At the SevenNet-0 (machine-learned potential) level, O substituting for N (next to 2 In and 4 Sc) in Sc3InN4 in Cmmm (1 in 16) shows a substitution energy of -2.64 eV.
At the DFT (PBE) level, S on the Cl site in Na$_{2}$HCl in C2/m (under +0.5% of biaxial strain in the (10-10) plane ({211} on the underlying cubic axes), 1 in 9) shows a substitution energy of 3.28 eV.
According to MACE-MPA-0 (machine-learned potential), As on the C site (site 6 of 6) in TiSiC$_{2}$ in P3m1 (1 in 18) has a substitution energy of 0.41 eV.
At the DFT (PBEsol) level, Cd substituting for In in ScInZr2N4 in R3m (1 in 4) shows a substitution energy of 0.10 eV.
At the r²SCAN+SOC level, vanadium on the Re site in cubic rhenium trioxide (1 in 8) (remark: doubtful: it includes the strain energy of another functional's geometry) shows a substitution energy of -1.54 eV.
According to r²SCAN+rVV10+SOC, P on the S site in a sheet of TaSSe (1 in 12) (remark: doubtful: it includes the strain energy of another functional's geometry) has a substitution energy of 1.49 eV.
According to DFT-LDA, Bi substituting for Ge in pyrochlore Y2Ge2O7 in Fd-3m (1 in 8) (remark: doubtful: it includes the strain energy of another functional's geometry) has a substitution energy of 4.09 eV.
At the SevenNet-0 (machine-learned potential) level, C substituting for N (next to 6 Nb) in TaNb2N3 in P-6m2 (1 in 12) shows a substitution energy of 1.73 eV.
At the DFT (PBEsol) level, Ge substituting for N in wurtzite InN in P63mc (1 in 18) shows a substitution energy of 2.98 eV.
At the DFT (PBEsol) level, Ge on the Si site in A15 trivanadium silicide in Pm-3n (1 in 8) shows a substitution energy of 0.49 eV.
According to r²SCAN+rVV10, Sb substituting for Sn in SnGeSiN4 in P21/m (1 in 4) (remark: doubtful: it includes the strain energy of another functional's geometry) has a substitution energy of 2.36 eV.
According to DFT (PBE), Se incorporated on the Br sublattice in RbSn2AsBr2 in P-6m2 (1 in 8) (remark: doubtful: it includes the strain energy of another functional's geometry) has a substitution energy of 0.97 eV.